We ran r2SCAN+D3(BJ) on MoSe6V2 in P-1, #2 (ordered, space group C2/m) and found that its DOS within ~0.4 eV of E_F is 0.403 states/eV per atom.

We ran PBEsol on C3Ge7Si2 in P3m1, #156 and found that its DOS within ~0.4 eV of E_F is 0.205 states/eV per atom.